First-principles data

An ordered monolayer of the thiol C6H5F9S (R-SH → RS* + ½ H2, R = 1H,1H,2H,2H-perfluorohexyl) on unmodified tungsten (110) (packing density 2.36 molecules/nm², 1 per supercell) was studied in rev-vdW-DF2, where its number of gauche defects in the tails equals 0 per cell, its average number of bonds anchoring the adsorbate to the surface equals 3 per molecule and its average distance from the adsorbate's S to the surface W atoms it is bonded to equals 2.43 Å. Within r²SCAN+rVV10, the etch step (*O)2(*SiH)SiH + H2O2(g) → (*O)(*SiH)SiH(OH) + *OOH (H2O2 breaking the Si-O back bond; O inserted in two of its back bonds) on Si(100)-(2×1), with one H on each dimer atom (1.18 nm² cell) is found to have an outward surface dipole change per cell from before to after the step, with any gas-phase product removed of -0.20 e Å. Within PBEsol, the band of the O-H stretch of hydrogen-bonded OH bonded to Si (the higher in wavenumber of 2 such; one mode per cell) at the reacting site after the step O-H* + SiPh(OMe)3 → O-SiPh(OMe)2* + MeOH on hydroxylated (101) face of α-cristobalite SiO2 with 4.9 OH nm⁻² present as single silanols (lateral cell size 1.6 nm²) (remark: the product may have lower forms) is found to have a d_avg of the bonds involved in the stretching mode of 0.990 Å. An O atom (bonded to 3 In and 1 Ga; to 2 In and 1 Ga without the defect; 2.59 Å from the defect) at interstitial H (charge -1; as a hydroxyl; nearest metals Ga at 2.3 Å, Zn at 2.4 Å, Zn at 2.5 Å, Ga at 2.6 Å and In at 2.8 Å) in amorphous mixed oxide of indium, gallium and zinc in the atomic proportions 1:1:2 was studied in r2SCAN (remark: such values missed their lab check; a learned potential made the glass; metals trap two of the electrons, and in HSE06 such forms are almost never as stable as charge +1; includes a lasting rearrangement of the glass), where its ¹⁷O quadrupolar coupling constant C_Q equals 3.35 MHz and its asymmetry parameter of the nuclear quadrupole interaction equals 0.55. An O atom (bonded to 3 In and 1 Zn; 2.27 Å from the defect) at an O vacancy (charge +2; the missing O was bonded to 2 In, 1 Ga and 1 Zn; nearest metals Ga at 2.0 Å, Zn at 2.0 Å, In at 2.2 Å, In at 2.7 Å and In at 2.8 Å) in reduced-density amorphous InGaZnO4 (ρ = 5.53 g cm⁻³) was studied in LAK on r²SCAN geometries (remark: such values missed their lab check; a learned potential made the glass), where its ¹⁷O quadrupolar coupling constant C_Q equals 2.05 MHz. gaseous Al(iPr) (name: isopropylaluminium) was studied in binary-encounter-Bethe (BEB) theory on Hartree-Fock orbitals with an ωB97M-V threshold (remark: not checked against measurements), where its electron-impact TICS at 8 eV equals 0.279 Å², its electron-impact TICS at 10 eV equals 1.12 Å², its electron-impact TICS at 12 eV equals 1.89 Å², its electron-impact TICS at 15 eV equals 3.36 Å², its electron-impact TICS at 20 eV equals 6.12 Å² and its electron-impact TICS at 30 eV equals 9.68 Å². A C atom (in C6H4N3; bonded to N and 2 C; one of 2 alike) of reacted benzotriazole (split into C6H4N3 (on Zr) and H (on O)) on hydroxylated (-111) face of monoclinic-phase ZrO2 bearing 4.5 bridging OH groups per square nanometer (surface coverage 0.75 nm⁻²) was studied in r²SCAN+rVV10 (remark: other products may be lower), where its d(C–N) equals 1.36 Å, its d_min(C–C) equals 1.40 Å, its longest C–C bond length equals 1.41 Å and its height h above the top non-H atom of the adsorbate-free slab equals 2.4 Å. Hf-substitutional S in freestanding ML 1T-HfS2 was studied in HSE06 (remark: not checked against measurements), where its formation energy when neutral (from α-S and hcp Hf) equals 7.19 eV, its formation energy in charge state 0 with the chemical potentials at the Hf-rich limit equals 9.84 eV and its formation energy in charge state 0 with the chemical potentials at the S-rich limit equals 1.87 eV. Within transition-state theory on optB88-vdW//r²SCAN+rVV10, the reaction O-H* + HfCp(NMe2)3 → O-Hf(NMe2)3* + CpH (HfCp(NMe2)3 = (cyclopentadienyl)tris(dimethylamido)hafnium) on a-HfO2 slab with 6.7 surface OH per nm² (1.19 nm² slab cell, gas phase at 10 Pa) (remark: r2SCAN+rVV10 missed its lab check on sticking probabilities; a higher saddle may lie on the way; crowded by its periodic images; includes a rearrangement of the surface; one patch of a glass that a learned potential made; other bonds change too; with estimated vibrations) is found to have a log₁₀ of the net reaction rate per surface site (s⁻¹) at 150 °C, side reactions ignored of 1.2, a log₁₀ of the net reaction rate per surface site (s⁻¹) at 250 °C, side reactions ignored of 0.0, a log₁₀ of the net reaction rate per surface site (s⁻¹) at 350 °C, side reactions ignored of -1.2 and a log₁₀ of the net reaction rate per surface site (s⁻¹) at 450 °C, side reactions ignored of -2.0. Within HSE06, a Si atom (bonded to 4 O at 1.60 to 1.63 Å; 4.6 Å from the defect's centre; 4.9 Å into the amorphous SiO2 from the interface at the Si face (0001) of 4H-SiC) at interstitial H (charge +1; 1.6 Å into the amorphous SiO2 from the interface at the Si face (0001) of 4H-SiC) in a stack of 4H-SiC with a nitrided SiO2 dielectric on its polar faces (remark: one small model of the interface) is found to have a ground-state IAO charge of Si of 1.83 e. An O atom (bonded to 2 Ga and 1 Zn; 3.28 Å from the defect) (the higher in coupling of 2 such) at interstitial H (charge -1; as a hydroxyl; nearest metals Ga at 2.4 Å, Zn at 2.5 Å, Zn at 2.5 Å, Ga at 2.8 Å and In at 3.0 Å) in amorphous mixed oxide of indium, gallium and zinc in the atomic proportions 1:4:1 was studied in HSE06 on r²SCAN geometries (remark: such values missed their lab check; a learned potential made the glass; it may ionize in a larger cell; metals trap two of the electrons, and in HSE06 such forms are almost never as stable as charge +1), where its ¹⁷O quadrupolar coupling constant C_Q equals 4.54 MHz. H(i) diffusion in Ti2N [#136] (without tunneling correction, fastest diffusion direction [001]) was studied in r²SCAN+rVV10 + harmonic transition-state theory on rescaled r²SCAN geometries and vibrations (remark: not checked against measurements; rough, as the barrier is comparable to kT), where its log10 diffusivity (m²/s, T = 100 °C) equals -6.9, its log10 diffusivity (m²/s, T = 400 °C) equals -6.6, its log10 diffusivity (m²/s, T = 800 °C) equals -6.4, its apparent activation energy of the diffusion coefficient at 400 °C equals 0.06 eV and its log10 D0 (D0 in m²/s, T = 400 °C) equals -6.2.